Simulation summary

1. FrNiH [Cmcm]: PET-MAD-S 1.6 (machine-learned potential) lowest optical phonon frequency at Γ (imaginary shown as negative) 34.27 cm-1
2. KGaF₄ [P4/mmm, no. 123]: PBEsol lowest optical phonon frequency at Γ (imaginary shown as negative) -30.34 cm-1